Calculated properties

We ran HISS on the (100) surface of Ca2Cu2Sn (space group C2/c) (14.1 Å film) and found that its work function is 2.52 eV. We ran DFT-HSE06 on TaNb3Zn12 (space group P-6m2) and found that its volume is 15.9 Å3/atom. We ran SOGGA on Ga3NiRh2Hf3(10-10) surface (space group P-62m) (6.1 Å thin film) and found that its calculated bandgap energy is 0.00 eV. We ran rVV10 on a neutral Sn antisite on the Nb site (site 1 of 2) in Nb2HfSnS8 (space group P2/m) (supercell size: 24 atoms, reference: pure elements) and found that its E_form is 2.07 eV. We ran r2SCAN0 on InNa3P2O8 (space group C2/m) and found that its calculated largest gap near EF is 6.747 eV and its calculated E_LUMO − E_HOMO is 6.747 eV. We ran r2SCAN+rVV10 on ZnCaBaP2 (space group Cmc2_1) and found that its direction-averaged hole mass mh (harmonic mean) is 0.352 m₀. When a sheet of Pd2Te2SeS (space group P3m1) (3 layers) is calculated with DFT (LDA) (remark: doubtful), the work function is 5.96 eV. When Zr5CaN6(010) surface (space group C2/m) (14.6 Å thin film) is calculated with PET-MAD-S 1.6 (machine-learned potential), the E_surf is 3.30 J m-2. When C substituting for N in HfZrN2 (space group P-6m2) (12.5% C) is calculated with DFT-HSE06, the DOS within ~0.4 eV of EF is 0.187 states/eV per atom. We ran DFT-r2SCAN on Pd2MgCa2(100) surface (space group Immm) (10.8 Å thin film) and found that its average nearest-neighbor distance ⟨dNN⟩ is 2.758 Å, its distance between the top and bottom atomic planes of the slab is 8.615 Å and its minimum distance between any two atoms is 2.568 Å. When Au5Pd (space group P2/m) is calculated with DFT-PBEsol, the DOS within ~0.4 eV of EF is 0.305 states/eV per atom. When NaSr3PbB3N6 (space group R-3m) is calculated with SCAN (remark: doubtful: it includes the strain energy of another functional's geometry), the enthalpy of formation is -1.04 eV per atom. We ran DFT-PBEsol on SnSi8C(11-20) surface (space group R3m) (5.6 Å thin film) and found that its DOS within ~0.2 eV of EF is 0.130 states/eV per atom. When InBPSb (space group P3m1) is calculated with BEEF-vdW, the volume is 22.5 Å3/atom. We ran DFT-HSE06 on the (11-20) surface of MgYbGa4 (space group P-6m2) (10.9 Å film) and found that its DOS within ~0.2 eV of EF is 0.342 states/eV per atom. When Mg2Pb2TeSSe2 (space group P-1) is calculated with DFT-HSE06, the enthalpy of formation is -0.86 eV per atom. When CrLiGe2O6(001) surface (space group C2/c) (10.2 Å thin film) is calculated with DFT-HSE06, the average nearest-neighbor distance ⟨dNN⟩ is 1.759 Å, the distance between the top and bottom atomic planes of the slab is 9.594 Å and the minimum distance between any two atoms is 1.674 Å. We ran DFT-r2SCAN on AgNiSr3(010) surface (space group C2/m) (8.2 Å thin film) and found that its average nearest-neighbor distance ⟨dNN⟩ is 2.831 Å, its distance between the top and bottom atomic planes of the slab is 6.897 Å and its minimum distance between any two atoms is 2.272 Å. When ZrSi2-type HfGe2(100) surface (5.7 Å thin film) is calculated with DFT-HSE06 (remark: doubtful: it includes the strain energy of another functional's geometry), the E_surf is 1.84 J m-2. We ran DFT-HSE06 on Cu substituting for Mg (site 3 of 3) in Mg2Pt3Al (space group Cmmm) (1 in 12) and found that its substitutional energy is 0.96 eV. We ran DFT-r2SCAN on the (100) surface of Sr2MnO3Cl (space group P4/nmm) (7.7 Å film) and found that its valence band maximum below the vacuum level is 3.72 eV. When Al4P3N (space group Pm-3m) is calculated with PET-OMAD-S (machine-learned potential), the Debye temperature from elastic wave velocities is 615.9 K. We ran MACE-MPA-0+D3(BJ) (machine-learned potential) on a neutral vacancy on the Cl sublattice in CdScCsCl6 (space group P312) (supercell size: 27 atoms, reference: pure elements) and found that its E_form is 2.92 eV. We ran DFT-r2SCAN on a neutral vacancy on the N sublattice (site 2 of 8) in Al4GaIn3N8 (space group Cm) (32 atoms per supercell) and found that its calculated largest gap near EF is 1.215 eV and its calculated E_LUMO − E_HOMO is 0.000 eV.